| Crystal | Space group | Case | Theory | Remark | Result | measured |
|---|---|---|---|---|---|---|
| trigonal ordered In0.5Ga0.5MoO4 | P-3m1 | - | r2SCAN | - | mean clamped-ion dielectric constant 3.589; static refractive index n(0) averaged over directions 1.895; birefringence (n_e − n_o) -0.103 | - |
| tetragonal ordered Ba0.5Ca0.5AgTeF | P4mm | keeping the BaSrAg2Te2F2 lattice | PBEsol | doubtful | mean clamped-ion dielectric constant 6.912; static refractive index n(0) averaged over directions 2.629 | - |
| tetragonal Rb4OBrI | I4mm | keeping the K4OBrI lattice | r2SCAN | doubtful | mean clamped-ion dielectric constant 2.851; static refractive index n(0) averaged over directions 1.688 | - |
| wurtzite boron phosphide | - | - | PBEsol | - | mean clamped-ion dielectric constant 9.259; static refractive index n(0) averaged over directions 3.043 | BP (F-43m): refractive index 3; BP (zinc-blende, F-43m): electronic permittivity 8.2 |
| CuMgZnAlS4 | I-4 | - | PBEsol | - | mean clamped-ion dielectric constant 5.908; static refractive index n(0) averaged over directions 2.431; birefringence (n_e − n_o) -0.030 | - |
| monoclinic ordered BeSiAs0.5P1.5 | C2 | - | r2SCAN | - | mean clamped-ion dielectric constant 8.941; static refractive index n(0) averaged over directions 2.990 | - |
| MgCdO2 | I-42d | - | PBEsol | doubtful | mean clamped-ion dielectric constant 4.419; lattice thermal conductivity (κ_xx + κ_yy + κ_zz)/3 at 300 K 12.58 W/m·K; κ_L perpendicular to c at 300 K 12.57 W/m·K; lattice thermal conductivity in the c direction at 300 K 12.60 W/m·K; average lattice thermal conductivity of the isotopically pure crystal at 300 K 13.11 W/m·K; static refractive index n(0) averaged over directions 2.102 | - |
| Ba2InPO6 | Fm-3m | - | PBEsol | doubtful | mean clamped-ion dielectric constant 5.150; static refractive index n(0) averaged over directions 2.269 | - |